Ni3V2O6 (C2/m) was studied in r²SCAN, where its density equals 5.77 g/cm³, its energy above competing phases equals 121 meV/atom and its cohesive energy equals 5.43 eV/atom.
BiTi11N11 (P4/nmm) was studied in r²SCAN, where its density equals 6.05 g/cm³, its energy above competing phases equals 38 meV/atom, its cohesive energy equals 6.45 eV/atom and its states at Fermi level equals 0.40 per eV per atom.